Simulation summary

In-Ga-Zn oxide (amorphous, 3:1:1 metal atomic ratio), O atom (bonded to 2 In and 1 Ga at 1.83 to 2.12 Å), defect-free, melt-quenched sample 5 by HSE06 on r2SCAN geometries (remark: such values missed their lab check; a learned potential made the glass) → ¹⁷O quadrupole coupling C_Q (eQV_zz/h) 2.96 MHz
Ge(100)-(2×1), with one H on each dimer atom, etch step (*Ge)2(*GeH)Ge(OH) + HF(g) → (*Ge)2GeF(OH) + *GeH2 (HF breaking the Ge-Ge dimer bond), 1.28 nm² cell by HSE06-D3(BJ)//r2SCAN+rVV10 (remark: its k-points omit Γ, so the gap may be too wide) → computed HOMO–LUMO gap of the thin slab before the step, including surface states 1.75 eV, vacuum-referenced highest occupied eigenvalue of the slab prior to the step -5.12 eV, lowest unoccupied orbital energy of the initial slab on the absolute vacuum scale -3.37 eV, computed transition-state bandgap of the thin slab with surface states 1.63 eV, computed E_gap (thin slab, incl. surface states, products adsorbed) 1.83 eV
a-GaZnO (Ga:Zn = 1:1), O atom (of a hydroxyl; neighbours Ga at 1.95 Å (which has 3 O), Zn at 2.05 Å (4 O); H at 0.970 Å; 0.97 Å from the defect) at interstitial H (charge -1; as a hydroxyl; nearest metals Ga at 2.5 Å, Zn at 2.6 Å, Zn at 2.7 Å, Ga at 2.7 Å and Ga at 3.6 Å) by DFT-r2SCAN (remark: such values missed their lab check; a learned potential made the glass; metals trap two of the electrons; includes a lasting rearrangement of the glass) → ¹⁷O quadrupole coupling C_Q (eQV_zz/h) -7.11 MHz, electric field gradient asymmetry parameter 0.73
α-cristobalite SiO2(101) with 4.9 single silanols per nm², etch step (*NH)SiF2(CH3) + HF(g) + H2O(g) → *NH2 + H2O(g) + SiF3(CH3)(g) (HF breaking the last Si-N back bond, with H2O as the proton's relay), 1.63 nm² cell by HSE06-D3(BJ)//r2SCAN+rVV10 with a ωB97M-V cluster correction (remark: r2SCAN+rVV10 missed its lab check on barriers) → reaction barrier measured from the adsorbed initial state 0.68 eV, E(TS) − E(separated reactants) -0.58 eV, E_a,rev (from adsorbed products) 0.72 eV, max(E_later − E_earlier) over all pairs of states on the reaction pathway, desorption included 0.84 eV
clean CoSi2(111) with the surface stacking sequence Si/Co/Si, surface Co atom (bonded to H and 7 Si, and to B of the adsorbate; 0.4 Å below the adsorbate-free surface's top heavy atom) beside intact adsorbed BH3, at a coverage of 0.91/nm² by PBEsol ΔSCF on r2SCAN+rVV10 geometries (remark: its lab check passed, but had no case like this) → Co 2p3/2 chemical shift referenced to the substrate's own Co 2p3/2 line -0.07 eV
rutile titanium dioxide, Tc(Ti) center, spin magnetic moments of 2 and 3 μB in charge states -1 and -2, respectively by DD-r2SCAN (remark: depends on the cell's size; such values missed their lab check) → Franck-Condon photoionization energy for electron release from charge -2 1.20 eV
reaction Ru(chd)(CO)3(g) + 1/2 O2(g) → Ru(s) + C6H6(g) + 3 CO(g) + H2O(g), chd: 1,3-cyclohexadiene by optB88-vdW//rev-vdW-DF2 (remark: this method missed its lab check, putting depositions too far uphill) → E_elec(products) − E_elec(reactants) 0.09 eV, reaction free energy at 200 °C with each gas at 1 bar -2.51 eV, reaction free energy at 300 °C with each gas at 1 bar -3.01 eV, reaction free energy at 400 °C with each gas at 1 bar -3.51 eV
I-doped ZnSe (F-43m, 6.25% of Se sites substituted, 1.4×10²¹ cm⁻³), neutral dopants on a regular lattice, r2SCAN cell of the dopant-free crystal, SOC off by TASK on r2SCAN geometries (remark: the same calculation in HSE06 missed its lab check) → computed energy gap change of the dopant-free host with an equal number of excess electrons in a homogeneous neutralizing background -0.075 eV
aluminum nitride (AlN), Hf(Al)–Si(Al) complex, charge +1, spin 1/2, about C1 symmetry, nucleus: Al with 4 N at 1.86 to 1.94 Å, 2.94 Å from the atom with the most spin by PBEsol on HSE06 geometries (remark: sensitive to the k-mesh; the isotropic part lacks core polarization) → ²⁷Al Fermi contact coupling A_iso -0.14 MHz, b(²⁷Al) = (A_∥ − A_iso)/2 3.00 MHz
N-adsorbed Mo(211) (θ = 1.0 N/nm², initially adsorbate-free surface), reaction N(g) → N(surface), simulation cell with a 0.97 nm² cross-section parallel to the surface by RPBE//r2SCAN+rVV10 (remark: r2SCAN+rVV10 missed its lab check; r2SCAN+rVV10's magnetism here may be an artefact) → mean reaction energy between zero coverage and this coverage -6.08 eV
NHNH/Ir(100) by rev-vdW-DF2 (remark: this method missed its lab check) → binding energy to the surface (negative if bound) -3.26 eV, formation energy ΔE_f with respect to gaseous NH3 and H2 -0.02 eV
interstitial sulfur just below the Si/Ti-terminated (210) surface of TiSi, axes b < c < a, 1.0 S atoms/nm², most stable site up to 2.15 Å deep by rev-vdW-DF2 (remark: metastable, as a structure with a displaced host atom lies over 1 eV lower) → S local vibrational mode (LVM) frequency, lowest of three, host frozen 290 cm-1, median of the three sulfur vibration frequencies in the rigid-lattice approximation 384 cm-1, frequency ν of the stiffest of the three localized S modes with the host held fixed 439 cm-1